Relaxed structures from a DFT study of these cases:
- an O vacancy with added F near the interface of monoclinic HfO2(001) on amorphous SiO2
- an O vacancy near the interface of monoclinic HfO2(001) on amorphous SiO2

They can include metastable forms and reference structures, such as a clean host or a free molecule. Learned potentials proposed many of the starting structures, and made any amorphous part.

A periodic cell (FHf50O177Si39, net moment 1 μB), relaxed in r2SCAN:
267
Lattice="11.4649 0 0 0.1224 11.5557 0 0 0 26.6217" pbc="T T T"
O 10.485 1.839 0.106
O 0.526 4.085 0.055
O 2.869 8.648 0.09
O 7.926 8.839 0.114
O 3.441 11.325 0.09
O 1.161 6.736 0.199
O 6.142 4.168 0.308
O 2.77 2.3 0.514
O 9.635 5.301 0.532
O 0.577 9.315 0.512
O 7.443 0.253 0.63
Hf 5.668 11.407 0.694
O 5.444 7.014 0.764
Hf 3.532 6.784 0.953
Hf 9.984 9.022 0.978
Hf 0.771 2.24 1.227
Hf 7.75 4.496 1.248
Hf 9.114 0.793 1.408
Hf 4.718 3.196 1.393
Hf 0.124 5.59 1.586
Hf 2.398 10.104 1.551
Hf 6.813 7.991 1.683
O 1.183 0.32 1.778
O 8.3 2.692 1.812
O 3.6 4.901 1.751
O 5.844 9.73 1.891
O 10.62 7.359 2.002
O 5.466 1.451 2.371
O 10.122 10.695 2.401
O 0.904 3.78 2.548
O 7.741 6.169 2.469
O 3.284 8.361 2.567
O 10.806 1.754 2.745
O 8.605 8.676 2.725
O 6.288 4.026 2.83
O 1.673 6.283 2.813
O 3.851 10.975 2.779
O 3.535 2.859 3.237
O 10.323 5.124 3.24
O 8.138 0.568 3.294
O 1.24 9.744 3.273
O 5.885 7.586 3.507
Hf 0.206 0.01 3.659
Hf 7.134 2.3 3.698
Hf 2.61 4.626 3.7
Hf 9.485 6.978 3.714
Hf 4.829 9.357 3.752
Hf 3.966 1.06 4.037
Hf 1.768 7.94 4.13
Hf 8.66 10.307 4.101
Hf 10.848 3.36 4.165
Hf 6.312 5.691 4.182
O 1.93 0.792 4.416
O 8.844 3.05 4.512
O 4.314 5.394 4.478
O 6.646 10.045 4.454
O 11.221 7.569 4.559
O 5.859 1.319 5.046
O 10.541 10.558 5.049
O 1.304 3.642 5.108
O 8.216 5.932 5.126
O 3.643 8.252 5.163
O 11.142 1.475 5.341
O 6.589 3.784 5.399
O 2.053 6.084 5.407
O 8.94 8.391 5.373
O 4.364 10.73 5.352
O 3.589 2.05 5.917
O 1.357 8.983 5.921
O 8.273 11.299 5.938
O 10.49 4.378 5.977
O 5.95 6.583 6.067
Hf 1.584 1.748 6.294
Hf 10.843 8.626 6.339
Hf 6.272 10.968 6.299
Hf 8.467 4.062 6.364
Hf 3.917 6.354 6.381
Hf 9.897 0.425 6.716
Hf 5.308 2.755 6.737
Hf 3.1 9.658 6.749
Hf 0.771 5.072 6.791
Hf 7.694 7.345 6.795
O 8.958 2.239 7.135
O 4.346 4.527 7.149
O 6.698 9.121 7.087
O 2.147 11.461 7.056
O 11.303 6.861 7.224
O 10.88 10.281 7.648
O 6.205 1.047 7.673
O 1.642 3.358 7.73
O 8.573 5.657 7.787
O 4 7.956 7.772
O 0.094 1.295 7.948
O 4.774 10.527 7.939
O 7.008 3.627 8.01
O 2.435 5.932 8.021
O 9.343 8.204 8.025
O 8.833 0.09 8.534
O 2 9.315 8.508
O 4.265 2.421 8.573
O 11.162 4.732 8.64
O 6.671 7.046 8.698
Hf 7.897 1.877 8.912
Hf 5.668 8.813 8.936
Hf 1.08 11.111 8.873
Hf 3.315 4.217 9.002
Hf 10.223 6.531 9.072
Hf 4.709 0.587 9.304
Hf 0.139 2.907 9.371
Hf 2.496 7.549 9.44
Hf 9.383 9.829 9.353
Hf 7.094 5.215 9.476
O 2.705 0.215 9.724
O 7.392 9.56 9.701
O 5.081 4.915 9.817
O 9.629 2.446 9.864
O 0.509 7.183 9.898
O 11.263 10.124 10.211
O 6.591 0.826 10.268
O 2.034 3.1 10.33
O 8.997 5.376 10.424
O 4.416 7.786 10.412
O 0.442 0.995 10.53
O 5.144 10.23 10.52
O 7.322 3.277 10.553
O 2.718 5.709 10.577
O 9.665 7.924 10.727
O 4.314 1.574 11.121
O 2.134 8.896 11.147
O 8.973 10.929 11.151
O 11.277 3.829 11.27
Hf 2.279 1.288 11.47
O 6.736 6.006 11.515
Hf 9.235 3.629 11.597
Hf 7.06 10.435 11.596
Hf 4.646 5.758 11.657
Hf 0.107 8.242 11.719
Hf 6.155 2.169 11.832
Hf 10.755 11.509 11.829
Hf 3.926 9.289 11.868
Hf 1.623 4.592 12.03
O 7.454 8.699 12.318
F 3.095 11.114 12.347
Hf 8.388 6.98 12.351
O 5.073 3.777 12.632
O 1.472 6.924 12.603
O 11.013 9.826 12.733
O 9.687 1.583 12.841
O 7.22 0.623 12.907
O 2.554 2.829 12.873
O 4.033 7.651 13.047
O 0.818 0.591 13.073
O 7.667 3.019 13.052
O 9.369 4.907 13.119
O 10.483 7.048 13.137
O 5.434 10.454 13.078
O 3.24 5.357 13.322
Si 4.001 2.998 13.598
Si 2.71 6.863 13.632
O 4.766 1.495 13.658
Si 8.286 1.65 13.666
O 0.511 4.783 13.656
Si 10.619 5.575 13.93
O 8.092 6.943 14.344
O 1.652 9.809 14.254
Si 5.19 11.517 14.276
Si 0.893 11.28 14.438
O 10.846 11.064 15.032
O 3.824 3.421 15.103
O 2.311 7.395 15.114
O 3.968 10.917 15.108
O 8.216 1.633 15.291
O 6.176 0.169 15.417
O 10.443 5.417 15.538
Si 1.607 8.793 15.541
O 8.958 9.171 15.499
O 1.597 0.43 15.662
Si 8.249 7.704 15.736
O 11.508 8.652 15.897
Si 10.358 9.811 15.963
Si 6.899 1.345 16.247
Si 2.927 11.105 16.315
O 5.992 2.695 16.409
O 6.791 7.881 16.391
Si 4.604 3.552 16.498
O 4.785 5.139 16.733
O 2.392 9.611 16.717
O 9.076 6.969 16.957
Si 10.286 5.905 17.068
O 10.245 10.36 17.465
O 3.459 0.327 17.556
O 3.566 2.983 17.586
O 0.188 6.615 17.575
O 4.591 7.693 17.625
O 7.204 0.773 17.728
Si 6.097 8.31 17.767
Si 4.223 6.129 17.895
O 6.309 9.9 17.878
O 2.645 5.976 18.107
O 10.029 4.742 18.217
Si 3.103 1.676 18.395
O 1.522 1.67 18.691
Si 7.039 11.063 18.733
Si 1.24 6.383 18.772
Si 10.084 10.58 19.045
O 5.01 5.635 19.218
O 6.671 7.68 19.163
O 8.486 10.657 19.361
O 10.746 0.372 19.455
O 1.408 7.727 19.638
O 3.99 1.695 19.725
Si 10.727 4.404 19.676
O 0.673 5.202 19.721
Si 0.395 1.47 19.844
O 11.039 2.848 19.946
O 10.791 9.366 19.86
O 5.968 11.355 19.908
Si 6.157 6.417 20.035
O 7.401 5.447 20.321
Si 0.763 8.927 20.481
O 1.837 10.153 20.457
Si 4.841 0.764 20.722
O 9.814 4.86 20.937
O 1.193 1.024 21.208
O 5.864 1.701 21.536
O 5.462 6.809 21.458
Si 8.344 5.015 21.561
Si 2.202 11.257 21.602
O 3.814 11.545 21.6
O 5.226 4.184 21.976
O 0.554 8.496 22.035
O 7.761 3.599 22.162
Si 6.26 3.002 22.385
Si 5.032 5.692 22.55
O 8.303 6.197 22.696
O 1.7 10.624 23.032
O 3.542 5.823 23.097
Si 0.735 9.339 23.405
O 6 5.826 23.841
O 6.065 2.489 23.919
O 10.758 9.807 23.943
Si 7.389 6.604 23.992
O 10.119 0.699 24.33
O 7.1 8.166 24.259
O 11.233 2.983 24.417
O 1.7 4.686 24.362
O 8.264 10.412 24.501
O 3.529 1.436 24.591
Si 3.213 5.181 24.559
O 1.324 8.408 24.59
O 10.698 5.498 24.759
Si 9.795 10.763 24.802
Si 4.806 2.437 24.91
O 4.133 3.895 24.94
Si 0.325 4.359 25.066
Si 11.084 1.609 25.207
O 8.132 6.023 25.316
Si 7.258 9.413 25.301
O 1.119 1.063 25.667
O 3.444 6.234 25.704
O 5.927 10.2 25.723
Si 9.676 6.215 25.781
Si 2.752 1.095 25.978
O 10.128 7.727 26.003
Si 1.369 8.221 26.19
O 5.211 1.833 26.38
O 9.964 10.765 26.42

A periodic cell (FHf50O177Si39, net moment 1 μB), relaxed in r2SCAN:
267
Lattice="11.4649 0 0 0.1224 11.5557 0 0 0 26.6217" pbc="T T T"
O 0.532 4.084 0.045
O 10.485 1.839 0.096
O 2.871 8.647 0.092
O 7.929 8.841 0.113
O 3.441 11.322 0.087
O 1.162 6.737 0.203
O 6.133 4.168 0.298
O 2.768 2.297 0.506
O 9.644 5.298 0.536
O 0.578 9.315 0.511
O 7.443 0.253 0.618
Hf 5.668 11.405 0.681
O 5.443 7.014 0.759
Hf 3.531 6.782 0.954
Hf 9.985 9.022 0.976
Hf 0.77 2.237 1.217
Hf 7.743 4.498 1.234
Hf 9.112 0.795 1.398
Hf 4.711 3.195 1.385
Hf 0.122 5.587 1.582
Hf 2.394 10.102 1.55
O 3.594 4.899 1.75
Hf 6.808 7.994 1.678
O 1.179 0.319 1.774
O 8.292 2.693 1.799
O 5.837 9.733 1.887
O 10.621 7.361 2.003
O 5.458 1.448 2.362
O 10.116 10.695 2.395
O 0.897 3.777 2.538
O 7.735 6.169 2.459
O 3.275 8.358 2.569
O 10.799 1.752 2.734
O 8.6 8.674 2.723
O 6.28 4.026 2.818
O 1.666 6.278 2.82
O 3.84 10.969 2.783
O 3.526 2.855 3.23
O 10.317 5.123 3.233
O 8.129 0.565 3.283
O 1.228 9.739 3.268
O 5.876 7.585 3.499
Hf 0.194 0.006 3.652
Hf 7.124 2.298 3.684
Hf 2.602 4.621 3.698
Hf 9.479 6.975 3.71
Hf 4.82 9.354 3.751
Hf 3.955 1.057 4.031
Hf 1.757 7.938 4.129
Hf 8.648 10.307 4.096
Hf 10.839 3.357 4.151
Hf 6.301 5.69 4.172
O 1.918 0.783 4.413
O 8.833 3.05 4.497
O 4.303 5.396 4.473
O 6.636 10.038 4.454
O 11.213 7.555 4.569
O 5.847 1.317 5.035
O 10.529 10.554 5.046
O 1.288 3.64 5.092
O 8.203 5.931 5.116
O 3.632 8.25 5.163
O 11.128 1.471 5.332
O 6.576 3.782 5.383
O 2.046 6.083 5.417
O 8.931 8.388 5.374
O 4.355 10.726 5.355
O 3.573 2.048 5.907
O 1.345 8.987 5.914
O 8.258 11.294 5.928
O 10.474 4.384 5.962
O 5.939 6.586 6.057
Hf 1.568 1.738 6.285
Hf 8.454 4.058 6.348
Hf 10.833 8.623 6.343
Hf 6.259 10.963 6.301
Hf 3.909 6.359 6.379
Hf 9.884 0.415 6.711
Hf 5.297 2.746 6.719
Hf 3.088 9.653 6.749
Hf 0.746 5.073 6.781
Hf 7.685 7.342 6.789
O 8.935 2.23 7.114
O 4.334 4.528 7.137
O 6.687 9.12 7.096
O 2.137 11.454 7.063
O 11.304 6.87 7.248
O 6.183 1.045 7.657
O 1.616 3.364 7.696
O 10.861 10.272 7.651
O 8.553 5.652 7.775
O 3.988 7.954 7.775
O 0.078 1.283 7.934
O 4.757 10.52 7.949
O 6.985 3.628 7.988
O 2.419 5.929 8.045
O 9.326 8.191 8.03
O 8.805 0.078 8.521
O 1.973 9.281 8.5
O 4.257 2.422 8.556
O 11.133 4.723 8.621
O 6.637 7.033 8.686
Hf 7.869 1.864 8.888
Hf 5.651 8.808 8.935
Hf 1.071 11.108 8.889
Hf 3.294 4.215 8.969
Hf 10.212 6.526 9.086
Hf 4.65 0.594 9.314
Hf 0.108 2.891 9.347
Hf 7.064 5.205 9.443
Hf 9.369 9.822 9.358
Hf 2.457 7.549 9.455
O 2.675 0.211 9.734
O 7.373 9.543 9.713
O 9.59 2.447 9.824
O 5.055 4.888 9.856
O 0.513 7.129 9.949
O 2.05 3.075 10.24
O 11.249 10.111 10.219
O 6.562 0.816 10.255
O 8.928 5.396 10.412
O 4.388 7.736 10.424
O 0.395 0.99 10.513
O 7.298 3.282 10.527
O 5.116 10.202 10.53
O 2.768 5.545 10.67
O 9.648 7.93 10.719
O 4.295 1.58 11.132
O 2.132 8.923 11.094
O 8.958 10.94 11.138
O 11.199 3.84 11.206
Hf 2.219 1.35 11.519
O 6.671 6.092 11.512
Hf 9.201 3.627 11.569
Hf 7.049 10.446 11.598
Hf 4.658 5.867 11.655
Hf 0.099 8.282 11.74
Hf 6.134 2.166 11.795
Hf 10.734 11.535 11.833
Hf 3.885 9.341 11.886
Hf 1.568 4.333 12.059
Hf 8.375 7.008 12.354
O 7.466 8.734 12.359
F 3.048 11.134 12.382
O 5.031 3.856 12.504
O 9.658 1.637 12.805
O 1.443 7.213 12.798
O 10.992 9.856 12.75
O 7.229 0.626 12.892
O 2.657 2.801 12.994
O 7.608 3.037 13.043
O 4.082 7.661 13.019
O 0.761 0.607 13.109
O 9.336 4.906 13.094
O 10.424 7.062 13.125
O 5.42 10.511 13.081
O 3.211 5.404 13.261
Si 8.264 1.681 13.647
Si 4.112 3.079 13.621
O 0.477 4.831 13.593
O 4.908 1.601 13.681
Si 2.733 6.907 13.658
Si 10.575 5.591 13.904
Si 5.11 0.031 14.279
O 8.047 6.909 14.344
O 1.68 9.841 14.277
Si 0.875 11.287 14.466
O 4.029 3.607 15.095
O 10.841 11.03 15.075
O 3.958 11.082 15.09
O 2.468 7.436 15.18
O 8.237 1.66 15.272
O 6.214 0.179 15.437
O 10.435 5.397 15.513
O 9.009 9.09 15.479
Si 1.683 8.81 15.555
O 1.557 0.46 15.697
Si 8.239 7.663 15.739
O 0.119 8.632 15.916
Si 10.389 9.747 15.977
Si 6.951 1.354 16.262
Si 2.928 11.172 16.317
O 6.795 7.892 16.411
O 6.058 2.705 16.479
Si 4.703 3.608 16.547
O 2.458 9.659 16.717
O 4.905 5.173 16.868
O 9.049 6.904 16.956
Si 10.275 5.859 17.054
O 3.585 3.011 17.538
O 10.22 10.257 17.486
O 3.457 0.369 17.574
O 0.172 6.574 17.562
O 7.285 0.769 17.729
O 4.602 7.73 17.672
Si 6.117 8.329 17.793
O 6.352 9.914 17.894
Si 4.232 6.172 17.962
O 2.647 5.985 18.085
O 10.028 4.691 18.2
Si 3.118 1.733 18.39
O 1.539 1.754 18.693
Si 7.078 11.081 18.745
Si 1.231 6.357 18.755
Si 10.099 10.561 19.053
O 6.689 7.697 19.191
O 4.941 5.721 19.342
O 10.796 0.356 19.379
O 8.511 10.675 19.405
O 1.382 7.699 19.628
O 4.01 1.756 19.718
Si 10.722 4.378 19.668
O 0.678 5.162 19.696
Si 0.405 1.472 19.823
O 10.796 9.369 19.906
O 5.984 11.402 19.889
O 11.009 2.823 19.967
Si 6.162 6.46 20.09
O 7.391 5.456 20.333
Si 0.773 8.905 20.488
O 1.86 10.119 20.451
Si 4.847 0.797 20.705
O 9.812 4.87 20.92
O 1.194 0.999 21.181
O 5.86 1.719 21.544
O 5.526 6.858 21.539
O 3.697 0 21.562
Si 8.347 5.016 21.561
Si 2.214 11.242 21.581
O 5.245 4.211 21.987
O 0.581 8.473 22.044
O 7.773 3.596 22.159
Si 6.266 3.016 22.391
Si 5.053 5.71 22.584
O 8.307 6.184 22.712
O 1.718 10.618 23.017
O 3.553 5.839 23.105
Si 0.753 9.334 23.402
O 6.07 2.502 23.924
O 6.007 5.809 23.888
O 10.774 9.807 23.936
Si 7.394 6.594 24.009
O 10.121 0.696 24.321
O 1.696 4.696 24.344
O 7.108 8.158 24.262
O 11.238 2.981 24.407
O 8.275 10.403 24.493
O 3.532 1.43 24.584
Si 3.208 5.183 24.557
O 1.336 8.409 24.592
O 10.695 5.496 24.756
Si 9.804 10.758 24.794
Si 4.804 2.438 24.906
O 4.12 3.891 24.934
Si 0.326 4.358 25.057
Si 11.086 1.607 25.197
O 8.136 6.02 25.337
Si 7.266 9.41 25.296
O 1.12 1.059 25.659
O 3.437 6.228 25.71
O 5.933 10.198 25.714
Si 9.683 6.213 25.786
Si 2.753 1.091 25.971
O 10.133 7.726 26.002
Si 1.372 8.22 26.192
O 5.208 1.832 26.375
O 9.969 10.763 26.413

A periodic cell (FHf50O177Si39, charge -1), relaxed in r2SCAN:
267
Lattice="11.4649 0 0 0.1224 11.5557 0 0 0 26.6217" pbc="T T T"
O 10.488 1.842 0.112
O 0.525 4.094 0.061
O 2.866 8.658 0.096
O 7.925 8.846 0.118
O 3.444 11.332 0.094
O 1.157 6.745 0.2
O 6.146 4.179 0.301
O 2.767 2.309 0.514
O 9.635 5.31 0.534
O 0.575 9.324 0.519
O 7.445 0.255 0.64
Hf 5.667 11.418 0.713
O 5.436 7.026 0.776
Hf 3.524 6.794 0.972
Hf 9.981 9.033 0.991
Hf 0.771 2.247 1.24
Hf 7.749 4.504 1.25
Hf 9.113 0.803 1.423
Hf 4.724 3.209 1.401
Hf 0.124 5.599 1.599
Hf 2.397 10.114 1.564
O 3.597 4.905 1.745
Hf 6.811 7.998 1.695
O 1.184 0.33 1.781
O 8.3 2.7 1.809
O 5.844 9.739 1.893
O 10.617 7.368 2.001
O 5.468 1.458 2.37
O 10.122 10.704 2.402
O 7.741 6.178 2.467
O 0.905 3.788 2.552
O 3.284 8.372 2.573
O 8.604 8.688 2.731
O 10.805 1.763 2.75
O 6.284 4.035 2.82
O 1.68 6.294 2.814
O 3.854 10.986 2.779
O 3.543 2.871 3.24
O 10.33 5.138 3.247
O 8.146 0.582 3.309
O 1.241 9.756 3.28
O 5.891 7.603 3.514
Hf 0.2 0.022 3.676
Hf 7.134 2.316 3.707
Hf 2.611 4.635 3.712
Hf 9.484 6.99 3.729
Hf 4.832 9.371 3.765
Hf 3.964 1.071 4.052
Hf 1.768 7.952 4.146
Hf 8.657 10.317 4.123
Hf 10.851 3.369 4.18
Hf 6.316 5.699 4.19
O 1.928 0.801 4.416
O 8.846 3.066 4.503
O 4.313 5.418 4.465
O 6.642 10.067 4.455
O 11.221 7.582 4.561
O 5.864 1.329 5.048
O 1.31 3.656 5.105
O 8.218 5.948 5.122
O 10.541 10.574 5.054
O 3.645 8.268 5.169
O 11.143 1.489 5.348
O 6.587 3.793 5.377
O 2.057 6.104 5.413
O 8.942 8.408 5.374
O 4.358 10.745 5.355
O 3.589 2.049 5.916
O 1.356 8.995 5.928
O 10.494 4.382 5.989
O 8.272 11.282 5.968
O 5.949 6.589 6.061
Hf 1.585 1.755 6.305
Hf 6.263 10.983 6.322
Hf 8.462 4.041 6.383
Hf 3.922 6.37 6.387
Hf 10.838 8.647 6.353
Hf 5.326 2.759 6.748
Hf 9.876 0.464 6.753
Hf 0.761 5.1 6.799
Hf 7.695 7.355 6.803
Hf 3.102 9.667 6.766
O 8.929 2.232 7.12
O 4.33 4.534 7.119
O 6.693 9.132 7.081
O 2.141 11.462 7.062
O 11.308 6.89 7.228
O 6.184 1.046 7.681
O 1.638 3.378 7.716
O 10.873 10.288 7.661
O 8.585 5.656 7.777
O 3.997 7.962 7.778
O 0.103 1.308 7.948
O 4.763 10.52 7.941
O 6.978 3.638 7.975
O 2.438 5.949 8.043
O 9.337 8.208 8.035
O 1.997 9.302 8.529
O 8.878 0.128 8.603
O 4.248 2.443 8.553
O 11.217 4.793 8.653
O 6.658 7.068 8.665
Hf 5.668 8.818 8.937
Hf 1.057 11.12 8.884
Hf 7.869 1.881 9.04
Hf 3.311 4.224 8.973
Hf 10.213 6.537 9.097
Hf 4.694 0.605 9.306
Hf 0.141 2.937 9.368
Hf 7.115 5.219 9.431
Hf 9.387 9.836 9.377
Hf 2.48 7.553 9.463
O 2.678 0.2 9.726
O 9.63 2.694 9.683
O 7.395 9.554 9.7
O 5.038 4.986 9.799
O 0.526 7.158 9.936
O 11.28 10.122 10.231
O 6.534 0.72 10.258
O 2.066 3.109 10.322
O 8.956 5.468 10.444
O 4.401 7.75 10.427
O 0.404 1.019 10.533
O 7.138 3.474 10.507
O 5.122 10.187 10.524
O 2.772 5.581 10.652
O 9.694 7.956 10.742
O 4.306 1.558 11.103
O 2.134 8.877 11.173
O 8.987 10.881 11.182
O 11.273 3.791 11.284
Hf 2.293 1.3 11.448
Hf 9.113 3.482 11.539
O 6.674 6.11 11.521
Hf 4.71 5.818 11.639
Hf 7.066 10.422 11.615
Hf 0.108 8.242 11.745
Hf 6.272 2.139 11.791
Hf 3.925 9.306 11.885
Hf 10.746 11.523 11.858
Hf 1.527 4.553 12.067
Hf 8.419 6.953 12.318
O 7.473 8.682 12.323
F 3.083 11.117 12.344
O 5.04 3.832 12.472
O 1.468 6.882 12.606
O 11.038 9.832 12.756
O 9.717 1.579 12.914
O 2.568 2.851 12.863
O 7.261 0.532 12.984
O 4.05 7.628 13.028
O 0.831 0.594 13.087
O 9.296 4.888 13.059
O 10.475 7.022 13.15
O 5.424 10.451 13.087
O 7.597 3 13.166
O 3.261 5.336 13.3
Si 4.056 3.037 13.514
O 4.833 1.541 13.608
Si 2.725 6.832 13.612
Si 8.286 1.623 13.691
O 0.449 4.757 13.68
Si 10.522 5.519 13.908
Si 5.099 0.013 14.247
O 1.674 9.804 14.249
O 8.088 6.917 14.335
Si 0.894 11.27 14.438
O 3.937 3.461 15.031
O 10.852 11.042 15.044
O 2.341 7.383 15.093
O 3.953 11.023 15.06
O 8.243 1.603 15.329
O 6.152 0.19 15.45
O 10.351 5.344 15.525
Si 1.647 8.784 15.529
O 8.988 9.134 15.481
O 1.566 0.408 15.694
Si 8.252 7.683 15.717
O 11.555 8.65 15.923
Si 10.376 9.782 15.963
Si 6.918 1.349 16.262
Si 2.941 11.114 16.294
O 6.798 7.889 16.386
O 6.027 2.709 16.451
Si 4.635 3.554 16.464
O 4.793 5.138 16.747
O 2.469 9.594 16.684
Si 10.251 5.86 17.045
O 9.068 6.955 16.955
O 3.549 2.966 17.503
O 0.18 6.543 17.524
O 10.225 10.311 17.471
O 3.451 0.312 17.565
O 4.598 7.687 17.629
O 7.211 0.772 17.747
Si 6.104 8.306 17.762
Si 4.221 6.127 17.899
O 6.308 9.895 17.892
O 2.641 5.978 18.108
O 9.994 4.72 18.221
Si 3.103 1.685 18.361
O 1.525 1.698 18.681
Si 1.216 6.362 18.742
Si 7.036 11.064 18.739
Si 10.072 10.573 19.042
O 4.994 5.638 19.235
O 6.675 7.671 19.16
O 10.749 0.37 19.41
O 8.48 10.658 19.379
O 1.351 7.717 19.601
O 3.999 1.728 19.689
Si 10.707 4.392 19.672
O 0.656 5.188 19.705
Si 0.389 1.469 19.818
O 11.02 2.837 19.946
O 10.771 9.378 19.892
O 5.961 11.364 19.91
Si 6.151 6.419 20.038
O 7.392 5.444 20.326
O 1.835 10.131 20.444
Si 0.748 8.915 20.477
Si 4.83 0.787 20.698
O 9.806 4.856 20.941
O 1.175 1.008 21.184
O 5.844 1.72 21.527
O 5.462 6.821 21.463
O 3.675 0.007 21.565
Si 8.337 5.018 21.566
Si 2.192 11.249 21.579
O 5.219 4.199 21.985
O 0.564 8.481 22.034
O 7.751 3.603 22.167
Si 6.247 3.011 22.387
Si 5.029 5.708 22.56
O 8.299 6.205 22.695
O 1.701 10.62 23.013
O 3.54 5.843 23.108
Si 0.736 9.338 23.4
O 6.002 5.839 23.846
O 6.058 2.491 23.917
O 10.756 9.814 23.926
Si 7.391 6.617 23.997
O 10.124 0.703 24.331
O 7.101 8.178 24.263
O 11.234 2.989 24.426
O 1.701 4.693 24.366
O 8.267 10.418 24.501
O 3.526 1.446 24.595
Si 3.211 5.194 24.57
O 1.323 8.421 24.595
O 10.7 5.506 24.762
Si 9.799 10.765 24.801
Si 4.802 2.446 24.916
O 4.135 3.907 24.933
Si 0.325 4.366 25.076
Si 11.086 1.612 25.215
O 8.138 6.032 25.314
Si 7.259 9.426 25.309
O 1.121 1.061 25.662
O 3.442 6.244 25.715
O 5.93 10.216 25.727
Si 9.681 6.227 25.787
Si 2.751 1.101 25.984
O 10.128 7.74 26.001
Si 1.366 8.232 26.199
O 5.211 1.845 26.383
O 9.97 10.766 26.416
